Simulation summary

At the HSE12s level, Cs2RbKF4 [P2/m] shows a lowest optical-branch frequency at the BZ center (negative for an imaginary mode) of 46.21 1/cm.
At the PBEsol level, monoclinic Zn6S5Te [Cm] (-1% uniaxial strain along [010]) shows a volume per atom of 20.5 Å³ per atom.
At the HISS level, trigonal Rh2AlSi2 [P-3m1] (on the lattice of Ni2AlSi2) shows a lowest optical-branch frequency at the BZ center (negative for an imaginary mode) of 210.9 1/cm.
At the HSE06 level, V2MoCr [Fm-3m] (-0.75% uniaxial strain along [110]) shows a calculated energy band gap of 0.00 eV.
At the r2SCAN level, trigonal Hf4Al2CB [P-3m1] shows a density ρ of 9.548 g/cc, a mean nearest-neighbour distance of 2.476 angstrom, a unit-cell parameter a of 3.309 angstrom, a c-axis length of 14.51 angstrom and an average of the 6 shortest interatomic distances from the B site of 2.313 angstrom.
According to LDA, Sc2Se2Te [Immm] (at 4 GPa) has a volume per atom of 23.1 Å³ per atom.
At the HSE12s level, orthorhombic LuHfZr2 [Cmmm] shows a DOS near EF (about ±0.2 eV) of 1.195 states/eV per atom and an average Fermi velocity of 3.832 10⁵ m/s.
According to BEEF-vdW, trigonal HfWS2Te2 [P3m1] has a DOS near EF (about ±0.2 eV) of 0.379 states/eV per atom.